{"formula": "InAlAsSb", "sg": "Pmm2, no. 25", "case": "+2.4% strain along the [010] axis, no transverse cell relaxation", "xc": "r2SCAN", "E_strain [meV per atom]": 5.218, "stress along the uniaxial loading direction (positive for tension) [GPa]": 2.381}